First-principles data

Formula & System & Theory & Remark & Electronic contribution to the reaction energy [eV] & Δ$_{r}$G at 200 °C, p$_{i}$ = 1 bar for every gas [eV] & Δ$_{r}$G at 300 °C, p$_{i}$ = 1 bar for every gas [eV] & Δ$_{r}$G at 400 °C, p$_{i}$ = 1 bar for every gas [eV] \\
\hline
reaction Rh(EtCp)(cod)(g) + 39/2 HCHO(g) → Rh(s) + 39/2 CO(g) + 15 CH4(g) & cod: 1,5-cyclooctadiene & rev-vdW-DF2 & this method missed its lab check, putting depositions too far uphill & -6.92 & -17.12 & -19.13 & -21.10 \\
the reaction Ru(EtCp)(dmpd)(g) + 19 O2(g) → Ru(s) + 14 CO2(g) + 10 H2O(g) & dmpd: 2,4-dimethylpentadienyl & rev-vdW-DF2 & this method missed its lab check, putting depositions too far uphill & -78.53 & -80.50 & -81.00 & -81.51 \\